Simulation summary

PdSeS (P21/c), (001) surface, 11.6 Å film by GGA-PBE => work function φ 4.68 eV
ZrSnSe₄ (P2/m), atomically thin sheet, thickness of 2 layers by LDA => work function φ 6.08 eV
NiCu₂, film, in (010) orientation,, approximately 11 Å thick, with Fe on the outermost Cu sites by GGA-PBEsol => calculated Eg 0.00 eV
MgZnO2 (R-3m), (11-20) surface, 7.5 Å film by GGA-PBE (remark: doubtful: it includes the strain energy of another functional's geometry) => specific surface energy 1.98 J m-2
Ti2CdPb (Pmmm), In substituting for Cd, 1 in 8 by LDA (VWN) => density of states N(E) averaged over approximately EF ± 0.4 eV 0.940 states/eV per atom
B20 MnSi (P213), (001) surface, 6.8 Å film by GGA-PBE => work function φ 4.29 eV
GaTeCl (Pnnm), sheet, 1 layer by LDA => electron effective mass m* 0.30 m_0
Mg₂TaMoO₆ (R3) by GGA-PBEsol (remark: not the ground state) => lattice parameter a 5.202 Å, lattice parameter c 14.03 Å
face-centered cubic gold, neutral lattice vacancy, supercell of 27 atoms by GGA-PBEsol => average outward movement of the atoms coordinating the defect site -0.049 Å, largest atomic shift in the host crystal 0.049 Å
Ta₂BP, film, in (112̄0) orientation,, film thickness ~8 Å, plane indexed on the ordered lattice by r2SCAN+SOC => density of states N(E) averaged over approximately EF ± 0.2 eV 0.496 states/eV per atom
ZrGe2 (Cmcm), (010) surface, 7.4 Å film by GGA-PBE => density of states N(E) averaged over approximately EF ± 0.2 eV 0.468 states/eV per atom
InGaP₂ (Pmn2₁), (100)-oriented surface, slab thickness = 10.0 Å by PBE+D3(BJ) => IP 5.25 eV
cobalt metal (Fm3̄m), (001)-oriented surface, slab thickness = 5.3 Å by GGA-PBE => work function φ 4.69 eV; vs observed: Co (fcc, Fm-3m): work function 5 eV
nickel dibromide (R3̄m), atomically thin sheet, thickness of 2 layers by PET-OMat-S+D3(BJ) (machine-learned potential) => cleavage energy 0.29 J m-2
15R-zinc(II) sulfide, (112̄0)-oriented surface, slab thickness = 7.6 Å by r²SCAN (remark: doubtful: it includes the strain energy of another functional's geometry) => specific surface energy 0.53 J m-2
Ru₂GeSi (P2₁), (001)-oriented surface, slab thickness = 9.5 Å by GGA-PBEsol => mean nearest-neighbour distance 2.392 Å, slab thickness between the outermost nuclei 8.589 Å, minimum distance between any two atoms 2.312 Å
2H-tantalum(IV) sulfide, neutral S vacancy defect, supercell of 24 atoms by PBE+D3(BJ) => average outward movement of the atoms coordinating the defect site 0.176 Å, largest atomic shift in the host crystal 0.406 Å
M'-type yttrium orthotantalate, neutral H interstitial defect, supercell of 24 atoms by RPBE => largest atomic spin magnetic moment 0.442 μ_B
NiWO4 (P2/c), (001) surface, 9.8 Å film by HSEsol (remark: not the ground state) => IP 7.93 eV
cubic BaZrO3 (Pm-3m), neutral Ba vacancy, 40-atom cell by HSE (remark: doubtful) => total magnetization of the cell 2 μ_B
SnSi₄C₅ (P3m1), neutral C vacancy defect (site 3 of 5), 30 atoms per supercell, pure elements as reference by GGA-PBE => E_form 0.16 eV
GST-124 (R3m), atomically thin sheet, thickness 1 layer by vdW-DF2 (remark: doubtful) => IP 4.67 eV
S-phase MgCuAl₂, neutral Al self-interstitial, 32 atoms per supercell, pure elements as reference by WC (remark: doubtful: it includes the strain energy of another functional's geometry) => E_form 2.07 eV
LuNiP (F4̄3m), neutral Lu vacancy defect, supercell of 24 atoms by AM05 (remark: doubtful: the moment doesn't fit the electron count, so bands are partly filled on this k-mesh) => total magnetization of the cell 1.489 μ_B, largest atomic spin magnetic moment 0.293 μ_B